Computed values

## RbK2Np3S8 [Cm]
r2SCAN+rVV10 results
electron DOS mass mde: 5.4 m_0
effective density of states in the conduction band at room temperature: 3.1e+20 per cm³
CB1–CB2 separation within the CBM spin channel: 0.06 eV
energy of the opposite-spin conduction band minimum above the CBM: 1.03 eV
hole effective mass: 6.6 m_0
valence-band density-of-states effective mass: 3.7 m_0

## Ba3Se4I2 [C2/c]
r2SCAN+rVV10 results
elastic stiffness C44: 11.6 GPa
elastic stiffness C55: 17.7 GPa
elastic stiffness C66: 13.5 GPa
elastic stiffness C15: 3.1 GPa
elastic stiffness C25: 0.9 GPa
elastic stiffness C35: -0.6 GPa

## AlInSc2 [Cmmm]
r2SCAN meta-GGA results
total magnetic moment per atom: 0.00 Bohr magnetons per atom

## Ta2MnZnO8 [C2]
r2SCAN+U results
E_form: -2.56 eV per atom

## CuLaRbSe3 [Cmcm]
r2SCAN+rVV10 results
E_form: -1.38 eV per atom

## ZnNd2BaS5 [I4/mcm]
r2SCAN meta-GGA results
magnitude of the Zn quadrupole coupling constant: 8.78 MHz
position of the highest-frequency peak in the zinc NQR spectrum: 2.63 MHz

## CdDyFrSe3 [Cmcm]
r2SCAN+rVV10 results
hole effective mass along [100]: 0.36 m_0
m*h,∥c: 1.4 m_0
b-axis hole effective mass: 4.5 m_0

## Al2Pd5U [I4/mmm]
r2SCAN meta-GGA results
absorptive part ε2 of the interband dielectric function averaged from 800 to 2500 nm: 26

## CrMoS4 [P-6m2]
r2SCAN+rVV10 results
ratio of bulk modulus to shear modulus: 1.66
longitudinal speed of sound: 4.50 km/s
transverse sound velocity: 2.61 km/s
Debye sound velocity vD: 2.89 km/s
Debye characteristic temperature: 331 K
minimum lattice thermal conductivity κ_min: 0.80 W/mK

## ZrNiSn [P63mc]
r2SCAN meta-GGA results
calculated band gap: 0.00 eV
experiment: ZrNiSn (half-Heusler, F-43m): band gap 0.66 eV (single crystal, ARPES)

## RhNaK2H6 [P-3m1]
HSE06 hybrid DFT results
calculated minimum direct band gap: 4.47 eV
calculated band-gap energy (incl. SOC): 4.33 eV
calculated Eg^dir (with SOC): 4.36 eV

## SnNi4Sr2Ge3 [P-4m2]
r2SCAN meta-GGA results
Bader partial charge averaged over Sr sites: 1.36 e
Bader partial charge averaged over Ni sites: -0.40 e
Bader partial charge averaged over Sn sites: 0.08 e
Bader partial charge averaged over Ge sites: -0.39 e

## CuIrSc2 [P4/mmm]
r2SCAN meta-GGA results
electron occupation of the 3d subshell per scandium atom: 1.9
centre of gravity of the occupied Sc 3d states with respect to the Fermi energy: -2.48 eV
electron occupation of the 5d subshell per iridium atom: 8.1
centre of gravity of the occupied Ir 5d states with respect to the Fermi energy: -3.00 eV
electron occupation of the 3d subshell per copper atom: 9.7
centre of gravity of the occupied Cu 3d states with respect to the Fermi energy: -3.40 eV

## orthorhombic copper germanium selenide
r2SCAN meta-GGA results
real part ε1 of the complex permittivity for 633 nm light: 6.2
ε″(633 nm): 5.4

## GdCBr [C2/m]
r2SCAN+rVV10 results
logarithmic volume derivative of the magnetic moment: 0.02
modulus of hydrostatic compression: 30.2 GPa

## Bi2InTi8 [C2/m]
r2SCAN meta-GGA results
magnitude of the Bi quadrupole coupling constant: 104 MHz
position of the highest-frequency peak in the bismuth NQR spectrum: 16.4 MHz